DFT results

[DFT (r2SCAN)] Hg3MgSe2Te2 in Pmm2: lattice parameter along the a axis = 4.506 Å, length of lattice vector b = 4.513 Å, cell parameter along the c axis = 12.49 Å